r2SCAN+rVV10 predicts that SrIr2Si2 (I4/mmm) (+1.5% uniaxial strain along [100]) has a density of states within about 0.2 eV of the Fermi energy of 0.244 states/eV per atom.